DFT results

Ti3S3Se2Te [Cm]
functional: r²SCAN+SOC
density of states within about 0.4 eV of the Fermi level: 0.343 states/eV per atom

Pd8B3C [P422], on the lattice of Co8B3C
functional: PBEsol+SOC
density of states within about 0.4 eV of the Fermi level: 0.312 states/eV per atom

HfMoN2 [P-6]
functional: r²SCAN-L
density of states within about 0.4 eV of the Fermi level: 0.213 states/eV per atom

TiNbCu4 [Immm]
functional: HISS
density of states within about 0.4 eV of the Fermi level: 0.322 states/eV per atom

Mg3La2Cu [Pmm2]
functional: GGA-PBEsol
density of states within about 0.4 eV of the Fermi level: 0.848 states/eV per atom
highest zone-centre vibration of the computed cell: 268.2 cm⁻¹

PtSi2 [Fm-3m]
functional: TPSS
density of states within about 0.4 eV of the Fermi level: 0.322 states/eV per atom

ordered Fe3Al0.5Ga0.5Si2 [I4/mmm], uniaxial strain ∥ [001]: +3%
functional: rMGGAC
density of states within about 0.4 eV of the Fermi level: 0.520 states/eV per atom

YScAg3 [Cmcm]
functional: LDA
density of states within about 0.4 eV of the Fermi level: 0.712 states/eV per atom

CuPS [Pnma]
functional: OFR2
density of states within about 0.4 eV of the Fermi level: 0.095 states/eV per atom

ordered Ba0.5Sr0.5Ca2LaNi [I4/mmm]
functional: OFR2
density of states within about 0.4 eV of the Fermi level: 0.927 states/eV per atom
energy of mixing from SrCa2LaNi and BaCa2LaNi in the P4/mmm structure: -0.097 meV/atom

MnNi2AuN [P4/mmm]
functional: r²SCAN
density of states within about 0.4 eV of the Fermi level: 0.539 states/eV per atom
spin polarisation near the Fermi level: -24.54 %
highest zone-centre vibration of the computed cell: 549.9 cm⁻¹
largest spin moment on one atom: 3.472 μB

PdTeSe [P21/c], uniaxial strain ∥ [010]: +0.8%
functional: LDA
density of states within about 0.4 eV of the Fermi level: 0.528 states/eV per atom

ordered HfTa1.5Nb0.5C3 [P-3m1]
functional: AM05
density of states within about 0.4 eV of the Fermi level: 0.291 states/eV per atom

Mn2NiPt9 [P-3m1], (0001) in-plane biaxial strain of +2.4%
functional: PBEsol+SOC
density of states within about 0.4 eV of the Fermi level: 1.132 states/eV per atom
largest spin moment on one atom: 3.667 μB
largest orbital moment on one atom, in size: 0.022 μB

In4Co4BiSb3 [P-43m], uniaxial strain ∥ [110]: +1%
functional: rVV10
density of states within about 0.4 eV of the Fermi level: 0.767 states/eV per atom

CoGe2 [Cmce], +1.8% shear strain between [001] and [100]
functional: r²SCAN
density of states within about 0.4 eV of the Fermi level: 0.392 states/eV per atom
energy relative to the unstrained cell: 1.026 meV/atom
shear stress: 1.296 GPa